Simulation summary

crystal & symmetry & system & theory & length of the most stretched W–W bond at 10% compressive strain [angstrom] & length of the most stretched W–W bond at 12% compressive strain [angstrom] & length of the most stretched W–W bond at 14% compressive strain [angstrom] & length of the most stretched W–W bond at 16% compressive strain [angstrom] \\
\hline
wolfram (W) & Im3̄m & under uniaxial compression along [111], all other stress components relaxed & r2SCAN & 2.785 & 2.795 & 2.805 & 2.817 \\